Simulation summary

Ge-I, P substitutional neighboring a Bi substitutional, at the measured lattice, charge +1, spin 1/2, about Cs symmetry, nucleus: Ge with 4 Ge at 2.44 to 2.45 Å, 10.46 Å from the atom with the most spin, mean of 2 alike
functional: PBEsol on HSE06 geometries
remark: this charge is never the stable one
net spin within the atom's Voronoi cell: 0.011 electrons

C-type Y2O3, O-site N neighboring Y-site Al, charge 0, spin 1/2, on the Y site with 6 O at a mean 2.28 Å, about C1 symmetry, nucleus: Y with 5 O at 2.17 to 2.36 Å and 1 N at 2.56 Å, 2.56 Å from the atom with the most spin
functional: PBEsol on HSE06 geometries
net spin within the atom's Voronoi cell: 0.021 electrons

wurtzite GaN, Au at an interstitial site, charge 0, spin 1/2, about C1 symmetry, nucleus: Au with 2 N at 1.99 to 2.04 Å and 5 Ga at 2.29 to 2.69 Å, part of the defect, 2.29 Å from the atom with the most spin
functional: DFT-HSE06
net spin within the atom's Voronoi cell: 0.011 electrons
s-orbital spin population in the atom's PAW sphere: 0.001 electrons
integrated p spin density inside the atomic PAW sphere: -0.002 electrons
integrated d spin density inside the atomic PAW sphere: 0.007 electrons

monoclinic HfO2 (space group P21/c), La on Hf's site next to Sn on Hf's site, charge 0, spin 1/2, about C1 symmetry, nucleus: Hf with 7 O at 2.03 to 2.21 Å, 2.18 Å from the atom with the most spin
functional: DD-PBE0 on HSE06 geometries
net spin within the atom's Voronoi cell: -0.006 electrons